Compound, Space group, Theory, Result
La₄Zn₃Sb₈, No. 121, r2SCAN+rVV10, colour CIELAB (L*) 73; colour CIELAB (a*) -4; colour CIELAB (b*) -2; colour CIELAB (C*) 4
AgCuGeSe₃, No. 9, DFT-r2SCAN, r2SCAN gap without the coupling 0.09 eV
Ag₂MgGaTe₄, No. 82, r2SCAN+rVV10, interband ε2 (0.5 eV) 13; interband ε2 (0.75 eV) 8.2; interband ε2 (1 eV) 3.8; interband ε2 (1.25 eV) 2.6; interband ε2 (1.5 eV) 1.3; interband ε2 (2 eV) 1.0
Cs₃La₃PuO₈, No. 166, r2SCAN+U, mean Bader basin volume (Cs) 33.6 Å³; mean Bader basin volume (La) 20.0 Å³; mean Bader basin volume (Pu) 16.9 Å³; mean Bader basin volume (O) 17.4 Å³
LiMn₃F₇, No. 63, r2SCAN+U, electron mass (along c) 0.55 m_e; electron mass (along a) 0.57 m_e; electron mass (along b) 0.60 m_e
La₃Zn₂, No. 139, DFT-r2SCAN, nearest neighbours (La–Zn) 3.20 Å
RbHCl₂, No. 166, r2SCAN+rVV10 shifted to the HSE06 gap, refractive index at long wavelengths 1.48; electronic permittivity 2.19; refractive index at 589 nm 1.49; birefringence at long wavelengths 0.159; birefringence at 589 nm 0.170; Abbe number 47
Cu₁₀Hg₃Zn₂Sn₅S₂₀, No. 5, DFT-r2SCAN, elastic constant (C46) -1.9 GPa
Ag₂Nb₄O₁₁, No. 161, r2SCAN shifted to the HSE06 gap, refractive index at long wavelengths 2.34; electronic permittivity 5.47; refractive index at 589 nm 2.43; birefringence at long wavelengths 0.059; birefringence at 589 nm 0.081; Abbe number 19
Hf₂Zr₃Co₂, No. 12, DFT-r2SCAN, elastic constant (C11) 173 GPa; elastic constant (C12) 68.7 GPa; elastic constant (C13) 86.5 GPa; elastic constant (C22) 181 GPa; elastic constant (C23) 73.8 GPa; elastic constant (C33) 183 GPa
Mn₂SnTe₄, No. 62, r2SCAN+rVV10, formation energy -0.36 eV per atom
InTiSe₂, No. 166, DFT-r2SCAN, mean Bader charge (In) 0.30 e; mean Bader charge (Ti) 1.66 e; mean Bader charge (Se) -0.98 e
C16H16Cl2GaNO3, P-1, r2SCAN+rVV10, "electrons per atom (filled shells, Cl 3p) 5.0; band centre from the valence band top (filled shells, Cl 3p) -3.81 eV"
ErNi₄P₂, No. 136, DFT-r2SCAN, states at the Fermi level 0.69 per eV per atom
Cu₂NbSe₄, No. 111, r2SCAN+rVV10, mean Bader basin volume (Cu) 14.5 Å³; mean Bader basin volume (Nb) 14.8 Å³; mean Bader basin volume (Se) 30.9 Å³
HfMn6Ge6, P6/mmm, DFT-r2SCAN, magnetic moment 0.00 μB per atom